Simulation summary

Compound & Case & Theory & Remark & Mn–O bond length [Å] & d$_{min}$(Mn_ads–O_surf) [Å] & Maximum Mn–O bond distance to the substrate [Å] & Height relative to the topmost heavy atom of the surface before adsorption [Å] \\
\hline
OH-terminated α-cristobalite SiO$_2$(101) bearing 4.9 single Si–OH groups per square nanometer & Mn atom (in HMnO; bonded to O, and to 2 O of the surface) of the adsorbed product of the step O-Mn(EtCp)* + H2O → O-Mn(OH)* + EtCpH (earlier: Mn(EtCp)2 binds at O-H and loses EtCp as EtCpH), adsorbed at an areal density of 0.61/nm² & r2SCAN+rVV10 & the product may have lower forms & 1.90 & 1.87 & 2.24 & 0.4 \\